Computed values

crystal	case	method	remark	result
amorphous Ga-Zn oxide (Ga:Zn = 1:5)	Zn atom (bonded to 4 O at 1.92 to 2.05 Å) (the higher in coupling of 2 such), defect-free, quenched sample 6	DFT-r2SCAN	such values missed their lab check; a learned potential made the glass	quadrupole coupling C_Q of ⁶⁷Zn 19.7 MHz; field-gradient asymmetry η 0.17
amorphous In-Ga-Zn-O (In:Ga:Zn = 5:1:6)	Zn atom (bonded to 4 O; 3.29 Å from the defect) at an O vacancy holding one H (charge +1; as H on metal; the missing O was bonded to 3 In and 1 Zn; nearest metals Zn at 2.0 Å, In at 2.3 Å, In at 2.4 Å, In at 2.8 Å and In at 2.8 Å)	LAK on r²SCAN geometries	such values missed their lab check; a learned potential made the glass	quadrupole coupling C_Q of ⁶⁷Zn 20.8 MHz
amorphous In-Ga-Zn-O (In:Ga:Zn = 1:3:6)	Zn atom (bonded to 4 O; 2.86 Å from the defect) at an O vacancy holding one H (charge +1; as H on metal; the missing O was bonded to 4 Zn; nearest metals Zn at 2.0 Å, Zn at 2.0 Å, Zn at 2.9 Å, Zn at 2.9 Å and Zn at 3.3 Å)	HSE06 on r²SCAN geometries	such values missed their lab check; a learned potential made the glass	quadrupole coupling C_Q of ⁶⁷Zn 28.7 MHz
amorphous In-Ga-Zn-O (In:Ga:Zn = 2:1:2)	Zn atom (bonded to 4 O; 3.71 Å from the defect) at an O vacancy (charge +2; the missing O was bonded to 2 In, 1 Ga and 1 Zn; nearest metals Ga at 2.1 Å, Zn at 2.4 Å, In at 2.4 Å, In at 2.7 Å and Ga at 3.0 Å)	DFT-r2SCAN	such values missed their lab check; a learned potential made the glass; includes a lasting rearrangement of the glass	quadrupole coupling C_Q of ⁶⁷Zn 30.8 MHz; field-gradient asymmetry η 0.59
amorphous indium zinc oxide with an atomic In:Zn ratio of 2:1	Zn atom (bonded to 4 O; to 5 O without the defect; 2.45 Å from the defect) at interstitial H (charge -1; as H on metal; nearest metals Zn at 1.7 Å, In at 2.0 Å, Zn at 2.5 Å, In at 3.1 Å and In at 3.3 Å)	DFT-r2SCAN	such values missed their lab check; a learned potential made the glass; usually not the lowest form at this charge; includes a lasting rearrangement of the glass	quadrupole coupling C_Q of ⁶⁷Zn -33.1 MHz; field-gradient asymmetry η 0.17
amorphous indium zinc oxide with an atomic In:Zn ratio of 1:2	Zn atom (bonded to 4 O; 2.53 Å from the defect) at an O vacancy (charge +2; the missing O was bonded to 5 Zn; nearest metals Zn at 2.0 Å, Zn at 2.1 Å, Zn at 2.1 Å, Zn at 2.5 Å and Zn at 2.5 Å)	LAK on r²SCAN geometries	such values missed their lab check; a learned potential made the glass; includes a lasting rearrangement of the glass; the sign means little, as η is near 1	quadrupole coupling C_Q of ⁶⁷Zn 30.6 MHz
amorphous indium zinc oxide with an atomic In:Zn ratio of 1:5	Zn atom (with a share of the trapped electrons; neighbours O at 1.95, 1.95 and 2.25 Å; nearest metal Zn at 2.35 Å; 2.14 Å from the defect) at an O vacancy holding one H (charge -1; as H on metal; the missing O was bonded to 1 In and 3 Zn; nearest metals Zn at 1.9 Å, Zn at 2.0 Å, Zn at 2.1 Å, In at 2.6 Å and Zn at 3.1 Å)	DFT-r2SCAN	such values missed their lab check; a learned potential made the glass; metals trap two of the electrons, and in HSE06 such forms are almost never as stable as charge +1	quadrupole coupling C_Q of ⁶⁷Zn 31.9 MHz; field-gradient asymmetry η 0.81
amorphous gallium zinc oxide with an atomic Ga:Zn ratio of 1:2	Zn atom (bonded to 4 O; 3.09 Å from the defect) at interstitial H (charge -1; as H on metal; nearest metals Ga at 1.6 Å, Zn at 2.9 Å, Zn at 3.1 Å, Ga at 3.2 Å and Zn at 3.4 Å)	HSE06 on r²SCAN geometries	such values missed their lab check; a learned potential made the glass; usually not the lowest form at this charge	quadrupole coupling C_Q of ⁶⁷Zn -21.1 MHz
amorphous In-Ga-Zn-O (In:Ga:Zn = 2:1:3)	Zn atom (bonded to 3 O; 3.95 Å from the defect) at an O vacancy with one H 2.2 Å away (charge -1; as H on metal; the missing O was bonded to 1 Ga and 2 Zn; the metals nearest to the vacant site are In at 1.6 Å, In at 1.8 Å, Ga at 2.5 Å, Zn at 2.6 Å and Zn at 3.2 Å)	HSE06 on r²SCAN geometries	such values missed their lab check; a learned potential made the glass; the structure isn't a minimum in HSE06; metals trap two of the electrons, and in HSE06 such forms are almost never as stable as charge +1; includes a lasting rearrangement of the glass	quadrupole coupling C_Q of ⁶⁷Zn 51.3 MHz
amorphous gallium zinc oxide with an atomic Ga:Zn ratio of 1:1	Zn atom (neighbours O at 1.96, 1.99 and 2.10 Å; H at 1.57 Å; nearest metal Zn at 2.59 Å; 1.57 Å from the defect) at interstitial H (charge -1; as H on metal; nearest metals Zn at 1.6 Å, Zn at 2.0 Å, Zn at 3.2 Å, Ga at 3.2 Å and Zn at 3.5 Å)	HSE06 on r²SCAN geometries	such values missed their lab check; a learned potential made the glass; usually not the lowest form at this charge	quadrupole coupling C_Q of ⁶⁷Zn -33.6 MHz; field-gradient asymmetry η 0.83
amorphous InGaZnO4 cooled from the melt at 270 K/ps	Zn atom (bonded to 3 O; to 4 O without the defect; 2.15 Å from the defect) at an O vacancy with one H 3.6 Å away (charge -1; as H on metal; the missing O was bonded to 2 In and 1 Ga; the metals nearest to the vacant site are Zn at 1.5 Å, In at 1.9 Å, Zn at 2.1 Å, Zn at 2.6 Å and Ga at 3.0 Å)	DFT-r2SCAN	such values missed their lab check; a learned potential made the glass; metals trap two of the electrons, and in HSE06 such forms are almost never as stable as charge +1; includes a lasting rearrangement of the glass; the sign means little, as η is near 1	quadrupole coupling C_Q of ⁶⁷Zn 46.1 MHz; field-gradient asymmetry η 0.97
amorphous indium zinc oxide with an atomic In:Zn ratio of 1:3	Zn atom (bonded to 4 O at 1.96 to 2.08 Å) (the lower in coupling of 2 such), quenched structure 5, no defects	DFT-r2SCAN	such values missed their lab check; a learned potential made the glass	quadrupole coupling C_Q of ⁶⁷Zn 17.9 MHz; field-gradient asymmetry η 0.58
amorphous gallium zinc oxide with an atomic Ga:Zn ratio of 2:1	Zn atom (bonded to 4 O; 2.70 Å from the defect) at an O vacancy holding two H (charge +2; as one H on metal and a hydroxyl; the missing O was bonded to 2 Ga and 1 Zn; nearest metals Zn at 1.7 Å, Ga at 1.8 Å, Ga at 3.1 Å, Ga at 3.3 Å and Ga at 3.3 Å)	LAK on r²SCAN geometries	such values missed their lab check; a learned potential made the glass; includes a lasting rearrangement of the glass; the sign means little, as η is near 1	quadrupole coupling C_Q of ⁶⁷Zn 27.9 MHz
amorphous Ga-Zn oxide (Ga:Zn = 5:1)	Zn atom (bonded to 4 O at 1.95 to 2.00 Å), defect-free, quenched sample 8	DFT-r2SCAN	such values missed their lab check; a learned potential made the glass	quadrupole coupling C_Q of ⁶⁷Zn 13.5 MHz; field-gradient asymmetry η 0.85